Simulation summary

- cubic SrTiO3 (Pm-3m) with W at 12.5% of the Ti positions and a dopant density of 2.1 × 10²¹ /cm³, neutral dopants in a periodic supercell, undoped r2SCAN lattice parameters, without SOC: HSE06 on r²SCAN geometries (remark: not checked against measurements) mean energy of the second-lowest majority-spin W d level in the conduction band above the valence band edge 3.90 eV, onset of the second-lowest majority-spin W d-derived conduction-band level above the VBM 3.88 eV, top of the second-lowest majority-spin W d-derived conduction-band level, measured from the valence band maximum 3.92 eV, occupation of the second-lowest majority-spin W d level in the CB 0.0 %, W site projection of the second-lowest spin-majority W d-derived conduction-band state 44 %